First-principles data

At the DD-RSH-CAM level, a V_Se center in Ca2Bi2Se5 (No. 164) (2d position, fractional coordinates 1/3, 2/3, 0.41) (remark: further charges may be stable) shows a (+2/0) level relative to the valence band maximum of 0.96 eV, a (+2/0) level's depth below the conduction band minimum of 0.57 eV, a (0/-2) level relative to the valence band maximum of 1.48 eV and a (0/-2) level's depth below the conduction band minimum of 0.05 eV.
At the r2SCAN with HSE06 band edges level, a N_O center in SbO(AsO4) (No. 19) (Wyckoff site 4a, x = 0.19, y = 0.02, z = 0.81) (remark: further charges may be stable) shows a (0/-1) level relative to the valence band maximum of 2.71 eV and a (0/-1) level's depth below the conduction band minimum of 1.26 eV.
At the r2SCAN+U level, the Cr–Zr antisite pair in CrZrF6 (No. 139) (charge: 0) shows an energy cost of swapping two nearby atoms of 2.44 eV.
According to r2SCAN+rVV10 with HSE06 band edges, a Te_Cd center in ordered Cd0.8Zn0.2Te (No. 160) (Wyckoff site 3a, x = 0, y = 0, z = 0.2) has an unpaired-spin count for q = +2 of 0.00, an unpaired-spin count for q = +1 of 1, an unpaired-spin count for q = 0 of 0.00, an unpaired-spin count for q = -1 of 1 and an unpaired-spin count for q = -2 of 0.00.